{"compound": "a-In–Ga–Zn–O with cation ratio In:Ga:Zn = 1:3:2", "system": "O atom (bonded to 1 In, 1 Ga and 1 Zn at 1.88 to 2.10 Å), defect-free, quenched sample 2", "method": "LAK on r2SCAN geometries", "remark": "such values missed their lab check; a learned potential made the glass", "¹⁷O quadrupole coupling constant (C_Q) [MHz]": 4.83}
{"compound": "one Pd atom on a free-standing graphene membrane from which one C atom has been removed", "method": "RPBE on r2SCAN+rVV10 geometries", "remark": "not checked against measurements; leaving the opening costs more", "permeation barrier across the sheet, referenced to the landing site [eV]": 3.39}
{"compound": "gas-phase reaction MoO2(iPr-amd)2 → MoO(iPr-amd)2 + O", "system": "iPr-amd: N,N'-diisopropylacetamidinato", "method": "a collision-limit estimate on ωB97M(2)//PBE0-D3(BJ)", "remark": "not checked against measurements; the functionals disagree widely", "log10 of the upper limit to the high-pressure-limit rate constant (s⁻¹) at 200 °C": -41.8, "log10 of the upper limit to the high-pressure-limit rate constant (s⁻¹) at 300 °C": -31.4, "log10 of the upper limit to the high-pressure-limit rate constant (s⁻¹) at 400 °C": -24.1}
{"compound": "the Σ3 (112)[1-10] symmetric tilt grain boundary (coherent twin) in bcc Ta", "method": "PBEsol with spin–orbit coupling + Landauer transport", "remark": "the same calculation in r2SCAN missed its lab check", "specific resistance (resistance × area) [fΩ m²]": 0.356, "mean electron reflection probability [%]": 38.6, "area-normalised Landauer conductance, G/A [×10¹⁵ S/m²]": 1.085}
{"compound": "SiH3(NMe2) adsorbed on a free monolayer of WSe2", "system": "coverage 0.66 per nm², intact", "method": "r2SCAN+rVV10", "adsorbate net charge from Bader analysis [e]": 0.00, "VL shift upon adsorption [eV]": -0.13}
{"compound": "[CeO(H2O)6]²⁺ in aqueous solution", "system": "pentagonal bipyramidal, singlet", "method": "ωB97M-V/SMD//B3LYP-D4 with no outer waters", "Wiberg bond index for Ce–O(oxido)": 2.30, "lowest Ce–H2O bond order (Wiberg)": 0.31, "largest Ce–water Wiberg bond order": 0.32}
{"compound": "CCHCHCCC* fragmentation step giving CCHCHC* + C2* on an IrAl(110) slab with an Al/Ir mixed termination", "method": "rev-vdW-DF2", "remark": "not checked against measurements", "reaction energy for separately adsorbed reactants and products [eV]": 0.13}
{"compound": "bare Ge(001)-2×1 surface", "system": "reaction P (adatom) + Ge (top layer) → P (top layer) + Ge (adatom) (an adatom's exchange into the top layer), 2.56 nm² cell", "method": "transition-state theory on r2SCAN+rVV10", "remark": "not checked against measurements", "log k (base 10, s⁻¹), 300 °C": 7.0, "log k (base 10, s⁻¹), 400 °C": 7.9, "log k (base 10, s⁻¹), 500 °C": 8.5}
{"compound": "XeF2 adsorbate on non-crystalline InGaZnO4 with an areal density of 6.9 OH groups per nm²", "system": "coverage 0.86 per nm², reacted: split into Xe (unbound), F (on Ga and Zn) and F (on Ga), 2 Xe-F bonds opened", "method": "HSE06-D3//r2SCAN+rVV10", "remark": "not checked against measurements; one small patch, and a learned potential made the glass; the surface is metastable, as it has a lower form; other products may be lower", "adsorption energy with surface reaction, referenced to the gas-phase molecule (exothermic negative) [eV]": -1.07}
{"compound": "aqueous-phase silicon–oxygen bond cleavage by HF in hydrogen silsesquioxane modeled as the SiH2(OSiH3)–OSiH3 cluster", "system": "3 further explicit waters, etchant at 1 mol/L, associative path", "method": "DLPNO-CCSD(T)/CBS//B3LYP-D4 plus ωB97M-V/SMD solvation", "remark": "this method missed its lab check", "Gibbs energy change ΔG for forming the prereaction complex from the separated reactants at 25 °C [kJ/mol]": 35.4, "free energy of activation from the separated reactants to the first transition state at 25 °C (Si–F bond formation with 2 hydrogen transfers) [kJ/mol]": 65.8, "free energy of the adduct intermediate relative to the isolated reactants at 25 °C [kJ/mol]": 57.5, "ΔG_TS2 (Si-O breaking + 2 H transfers, T = 25 °C, relative to the free reactants) [kJ/mol]": 60.2, "Gibbs energy ΔG of the post-reactive complex relative to the reactants at infinite separation (25 °C) [kJ/mol]": 27.0}
{"compound": "surface step NbI5* + SiI3* → NbI4* + SiI4* on the silicon-terminated (10-12) face of NbSi2", "method": "harmonic transition-state theory on r2SCAN+rVV10//rev-vdW-DF2", "remark": "the same calculation in rev-vdW-DF2 missed its lab check on barriers; the surface itself rearranges; close to its periodic image, so may depend on the cell's size; further bonds break past the saddle", "log10 of the site-normalized backward rate constant in s⁻¹ at unit coverages, 300 °C": 6.7}
{"compound": "reaction Co(CH3CH(CH3)NC(CH2)NCH(CH3)CH3)(iPr-amd)* → Co(iPr-amd)* + CH3CH(CH3)NC(CH2)NCH(CH3)CH3* on Si-terminated CoSi2(111)", "system": "iPr-amd: N,N'-diisopropylacetamidinate", "method": "RPBE//rev-vdW-DF2", "E_TS − E_IS, with the adsorbed reactant as initial state [eV]": 0.45}